{"compound": "SrNbO3", "space_group": "I4/mcm", "system": "(100) surface, 8.5 Å film", "method": "PBEsol", "surface energy σ [J m-2]": 1.39}
{"compound": "Ba2CaF6", "space_group": "Immm", "system": "(010) surface, 5.9 Å film", "method": "HISS", "remark": "doubtful: it includes the strain energy of another functional's geometry", "surface energy σ [J m-2]": 0.61}